Simulation summary

r²SCAN ΔSCF on r²SCAN+rVV10 geometries predicts that a surface Ta atom (bonded to 5 N, and to F of the adsorbate; 0.5 Å below the adsorbate-free surface's top heavy atom) beside reacted CH3F (split into CH3 (on Ta) and F (on Ta)) on clean, distorted cubic TaN(100) surface (adsorption density 0.65 nm⁻²) (remark: its lab check passed, but had no case like this; the thin slab distorts; the surface is metastable, as it has a lower form; the slab is probably too thin, so it may be 0.4 eV off; other products may be lower) has a ΔBE(Ta 4f7/2) vs. the substrate peak of 0.42 eV, a Ta 4f7/2 BE shift from the substrate line (initial-state part only) of 0.28 eV and a final-state (screening) contribution to the Ta 4f7/2 binding energy shift from the substrate line of 0.14 eV.